Formula & Symmetry & System & Functional & Result \\
\hline
CaLa2Si2 & P4/mbm & neutral Si vacancy, 30-atom cell & LDA & electronic DOS in a window of about ±0.4 eV centered on the Fermi energy 0.593 states/eV per atom \\
FePt3 & P4/mmm & Au substituting for Fe, 1 in 8 & PBEsol & electronic DOS in a window of about ±0.4 eV centered on the Fermi energy 0.941 states/eV per atom; electron spin polarization in an energy window around E$_F$ -3.32 %; net μ$_{spin}$ per cell 4.624 μB; largest atomic spin magnetic moment 3.299 μB \\
TiCoAl & I4mm & neutral vacant Al site (Va$_{Al}$), simulation box of 27 atoms & PBEsol & electronic DOS in a window of about ±0.4 eV centered on the Fermi energy 0.941 states/eV per atom \\
Zr$_3$RhCu$_2$Al$_3$ & P31m & neutral vacant Zr site (Va$_{Zr}$), simulation box of 27 atoms & r2SCAN+D3(BJ)-ATM & electronic DOS in a window of about ±0.4 eV centered on the Fermi energy 0.687 states/eV per atom \\
Pd$_2$Au$_8$Al & P$\bar{1}$ & neutral vacant Au site (Va$_{Au}$) (site 1 of 4), simulation box of 33 atoms & PBEsol & electronic DOS in a window of about ±0.4 eV centered on the Fermi energy 0.374 states/eV per atom \\
NbRh & P4/mmm & Na substituting for Rh, 1 in 16 & HSE06 & electronic DOS in a window of about ±0.4 eV centered on the Fermi energy 0.627 states/eV per atom \\
Hf$_4$Ti$_2$Al$_3$C$_3$ & C2/c & - & vdW-DF3-opt1 & electronic DOS in a window of about ±0.4 eV centered on the Fermi energy 0.383 states/eV per atom \\
monoclinic Cu2SnTe3 & Cm & Re dopant on a Sn site, 1 in every 5 substituted & vdW-DF2 & electronic DOS in a window of about ±0.4 eV centered on the Fermi energy 0.263 states/eV per atom \\
LaMnAl$_3$ & R$\bar{3}$m & Co on the Mn site (Co$_{Mn}$), 1/7 substitution & PBEsol & electronic DOS in a window of about ±0.4 eV centered on the Fermi energy 0.369 states/eV per atom \\
Y$_8$C$_3$NSe$_4$ & R$\bar{3}$m & Te on the Se site (Te$_{Se}$) (site 1 of 2), 1/8 substitution & PBEsol & electronic DOS in a window of about ±0.4 eV centered on the Fermi energy 0.175 states/eV per atom \\
V$_2$CS & P6$_3$/mmc & - & r²SCAN & electronic DOS in a window of about ±0.4 eV centered on the Fermi energy 0.683 states/eV per atom \\
TaMo2CrN2 & P4mm & - & PBEsol & electronic DOS in a window of about ±0.4 eV centered on the Fermi energy 0.477 states/eV per atom; electron spin polarization in an energy window around E$_F$ 21.48 %; largest atomic spin magnetic moment 1.803 μB \\
VAgGa & P4/nmm & Ti on the vanadium site (Ti$_{V}$), 1/8 substitution & vdW-DF-cx & electronic DOS in a window of about ±0.4 eV centered on the Fermi energy 0.519 states/eV per atom \\
NbNi2 & P63/mmc & - & SG4 & electronic DOS in a window of about ±0.4 eV centered on the Fermi energy 1.362 states/eV per atom \\
rhombohedral Ni$_3$C & - & S on the C site (S$_{C}$), 1/8 substitution & N12 & electronic DOS in a window of about ±0.4 eV centered on the Fermi energy 0.576 states/eV per atom \\
YCu$_4$Ga$_6$ & P$\bar{6}$m2 & Si on the Ga site (Si$_{Ga}$) (12-fold site), with 5.56% silicon & vdW-DF-cx & electronic DOS in a window of about ±0.4 eV centered on the Fermi energy 0.317 states/eV per atom \\
Ta$_2$Co$_3$Ru & R$\bar{3}$m & - & r²SCAN & electronic DOS in a window of about ±0.4 eV centered on the Fermi energy 0.988 states/eV per atom; electron spin polarization in an energy window around E$_F$ -12.73 %; largest atomic spin magnetic moment 1.505 μB \\
Ta$_2$Ru$_3$Co$_3$ & Pmm2 & Ni on the Co site (Ni$_{Co}$) (site 1 of 2), 1/12 substitution & r²SCAN & electronic DOS in a window of about ±0.4 eV centered on the Fermi energy 1.017 states/eV per atom \\
TiTaRuCo & Pmmm & Mn substituting for Ta, 1 in 8 & r2SCAN+rVV10 & electronic DOS in a window of about ±0.4 eV centered on the Fermi energy 0.479 states/eV per atom; electron spin polarization in an energy window around E$_F$ 48.84 %; net μ$_{spin}$ per cell 16.38 μB; largest atomic spin magnetic moment 3.845 μB \\
Ni$_2$B & I4/mcm & In on the B site (In$_{B}$), 1/8 substitution & HSEsol & electronic DOS in a window of about ±0.4 eV centered on the Fermi energy 0.378 states/eV per atom \\
LaPt$_2$Ag$_3$ & P6/mmm & neutral Ag on the Pt site (Ag$_{Pt}$), simulation box of 36 atoms & HSE06 & electronic DOS in a window of about ±0.4 eV centered on the Fermi energy 0.326 states/eV per atom \\
SnSi$_7$ & P2$_1$/m & neutral Cu interstitial (Cu$_{i}$), simulation box of 32 atoms & r²SCAN & electronic DOS in a window of about ±0.4 eV centered on the Fermi energy 0.143 states/eV per atom \\
Nb$_6$RuAu & Pm$\bar{3}$ & neutral vacant Nb site (Va$_{Nb}$), simulation box of 32 atoms & r²SCAN & electronic DOS in a window of about ±0.4 eV centered on the Fermi energy 0.816 states/eV per atom \\
Nb$_2$MnIn & P4/mmm & - & LDA & electronic DOS in a window of about ±0.4 eV centered on the Fermi energy 0.775 states/eV per atom \\